Computed values

Co3Al3Si (R-3m)
functional: DFT-LDA
density of states within about 0.4 eV of the Fermi level: 0.618 states/eV per atom
largest spin moment on one atom: 0.002 μB

ScIn2Hf4N7 (C2/m), neutral N vacancy (next to 6 Hf), 28-atom cell
functional: r2SCAN meta-GGA
density of states within about 0.4 eV of the Fermi level: 0.266 states/eV per atom